Computed values

Within r²SCAN, a neutral In antisite on the Ga site (InGa) (site 1 of 3) in Al$_2$As$_8$Ga$_3$In$_3$ (R3m) (supercell size: 64 atoms, reference: pure elements) is found to have a defect formation energy of 0.1 eV. Within HSE06, a neutral Ga antisite on the Ag site (GaAg) in AgGaSe$_3$Zn (Cm) (supercell size: 36 atoms, reference: pure elements) (remark: doubtful: it includes the strain energy of another functional's geometry) is found to have a defect formation energy of 1.1 eV. Within rev-vdW-DF2, a neutral Al vacancy (next to 10 Al and 2 Cu) in CuAl7 (Fm-3m) (64-atom cell, Al-rich) (remark: doubtful: it includes the strain energy of another functional's geometry) is found to have a defect formation energy of 0.6 eV. Within LDA, a neutral Li interstitial (Li$_{i}$) in Si$_5$Sn (Cmc2$_1$) (tin-rich, 36 atoms/cell) (remark: doubtful: it includes the strain energy of another functional's geometry) is found to have a defect formation energy of -0.4 eV. A neutral Sc vacancy (VSc) (next to 11 Sc and 1 Ta) in Sc$_8$Ta (I4/mmm) (tantalum-rich, 27 atoms/cell) was studied in PET-OMat-S (machine-learned potential), where its defect formation energy equals 1.6 eV. A neutral H interstitial (H$_{i}$) in strontium disilicide (SrSi$_2$) (R$\bar{3}$m) (silicon-rich, 24 atoms/cell) was studied in HSE06 (remark: doubtful: it includes the strain energy of another functional's geometry), where its defect formation energy equals 0.2 eV. A neutral Cd vacancy (VCd) (site 4 of 5) in Cd$_5$Hg$_3$Se$_6$Te$_2$ (P1) (supercell size: 32 atoms, reference: pure elements) was studied in PBEsol, where its defect formation energy equals 2.7 eV. A neutral N vacancy (VN) (site 2 of 3) in Al$_2$Ga$_3$N$_6$Sc (P$\bar{4}$m2) (supercell size: 48 atoms, reference: pure elements) was studied in PET-OMat-S (machine-learned potential), where its defect formation energy equals 3.4 eV. A neutral Rh vacancy in Y2Rh3Si (P63/mmc) (36-atom cell, from the pure elements) was studied in r²SCAN, where its defect formation energy equals 2.6 eV. Within PET-OMat-S (machine-learned potential), a neutral Cu vacancy (VCu) (next to 8 Al and 3 Ru) in Al$_6$CoCu$_2$Ru (P3m1) (supercell size: 40 atoms, reference: pure elements) is found to have a defect formation energy of 1.3 eV. A neutral Al vacancy (VAl) in Al$_3$GeIrSnY$_3$ (P3) (supercell size: 27 atoms, reference: pure elements) was studied in r2SCAN+SOC (remark: doubtful: it includes the strain energy of another functional's geometry), where its defect formation energy equals 1.9 eV. A neutral Ti vacancy (VTi) (next to 8 Fe) in Fe$_2$MnTi$_3$ (P4/mmm) (supercell size: 24 atoms, reference: pure elements) was studied in PBEsol, where its defect formation energy equals 4.8 eV. Within PET-OMAD-S (machine-learned potential), a neutral Zr vacancy (VZr) in Si$_2$WZr$_2$ (P4/mbm) (supercell size: 30 atoms, reference: pure elements) is found to have a defect formation energy of 4.2 eV. Within PET-OMat-S (machine-learned potential), a neutral P vacancy (VP) in Hf$_3$P (Cmcm) (hafnium-rich, 24 atoms/cell) is found to have a defect formation energy of 1.2 eV. Within SOGGA11, a neutral Lu vacancy (VLu) in lutetium(III) phosphate (LuPO$_4$) (I4$_1$/a) (supercell size: 24 atoms, reference: pure elements) (remark: doubtful: it includes the strain energy of another functional's geometry) is found to have a defect formation energy of 12.8 eV. Within HSE06, a neutral Au antisite on the In site (AuIn) in Au$_7$CuIn$_2$Sb$_2$ (C2/m) (supercell size: 24 atoms, reference: pure elements) (remark: doubtful: it includes the strain energy of another functional's geometry) is found to have a defect formation energy of 1.0 eV. Within WC, a neutral Al antisite on the As site (AlAs) in Al$_3$As$_2$GaP$_2$ (P$\bar{4}$m2) (supercell size: 32 atoms, reference: pure elements) (remark: doubtful: it includes the strain energy of another functional's geometry) is found to have a defect formation energy of 3.4 eV. Within PBEsol, a neutral N vacancy (VN) in NZr$_4$ (Pm$\bar{3}$m) (nitrogen-rich, 40 atoms/cell) is found to have a defect formation energy of 4.1 eV. A neutral Ge antisite on the Si site (GeSi) (site 6 of 6) in GeSi$_5$ (R3) (silicon-rich, 48 atoms/cell) was studied in LDA (remark: doubtful: it includes the strain energy of another functional's geometry), where its defect formation energy equals -0.1 eV. Within r²SCAN, a neutral Se vacancy (VSe) in a sheet of S$_4$Se$_2$Sn$_3$ (supercell size: 27 atoms, reference: pure elements) is found to have a defect formation energy of 1.7 eV. A neutral Cu vacancy (VCu) in AgCl$_4$Cu$_2$ (P$\bar{4}$2m) (supercell size: 28 atoms, reference: pure elements) was studied in MACE-MPA-0 (machine-learned potential), where its defect formation energy equals 1.2 eV. A neutral Pd-on-Al antisite (12-fold site) in YPdAl5 (P4/mmm) (28-atom cell, from the pure elements) was studied in PBEsol, where its defect formation energy equals -1.4 eV. Within r²SCAN, a neutral Fe vacancy in FeAlSi (I4mm) (27-atom cell, from the pure elements) is found to have a defect formation energy of 2.2 eV. A neutral Fe antisite on the Co site (FeCo) in B2 CoFe (Pm$\bar{3}$m) (iron-rich, 32 atoms/cell) was studied in PBEsol, where its defect formation energy equals -0.1 eV. Within PBEsol, a neutral fluorine vacancy defect (Vac_F) (site 1 of 3) in KTi2F7 (Cmmm) (30-atom supercell, referenced to the pure elements) is found to have a defect formation energy of 5.4 eV. Within rVV10, a neutral I-on-Br antisite in Au2BrI (Cmme) (32-atom cell, from the pure elements) is found to have a defect formation energy of 0.0 eV. Within HSE06+D3(BJ), a neutral H interstitial (H$_{i}$) in Ca$_3$S$_4$Sb$_2$Te$_2$ (C2/m) (supercell size: 33 atoms, reference: pure elements) (remark: doubtful: it includes the strain energy of another functional's geometry) is found to have a defect formation energy of 1.7 eV. A neutral Se vacancy (site 2 of 8) in MgZnSe2 (Cm) (32-atom cell, from the pure elements) was studied in HSE06 (remark: doubtful: it includes the strain energy of another functional's geometry), where its defect formation energy equals 4.0 eV. Within PBEsol, a neutral Na antisite on the Al site (NaAl) in AlClH$_4$Na$_2$O$_4$ (P4/nmm) (supercell size: 48 atoms, reference: pure elements) is found to have a defect formation energy of 9.1 eV. Within r2SCAN+D3(BJ)-ATM, a neutral S vacancy in MgCdSTe (Pmm2) (32-atom cell, from the pure elements) is found to have a defect formation energy of 3.8 eV. A neutral N vacancy (VN) (next to 2 Ga and 4 Sc) in GaN$_4$Sc$_3$ (C2/m) (supercell size: 32 atoms, reference: pure elements) was studied in SCAN+rVV10 (remark: doubtful: it includes the strain energy of another functional's geometry), where its defect formation energy equals 3.5 eV. Within r²SCAN, a neutral Li interstitial (Li$_{i}$) in RuSiTi (Pnma) (supercell size: 24 atoms, reference: pure elements) is found to have a defect formation energy of 2.3 eV.